DFT results

## tetragonal Ca2AlGe2 in P4/mbm, No. 127
DFT-PBEsol results
ω_log: 12.3 meV
intrinsic London penetration depth: 75 nm
intrinsic coherence length ξ0: 51 nm
superconducting gap variation over the Fermi surface: 55 %
twice the first moment of the Eliashberg function α²F(ω): 200 meV²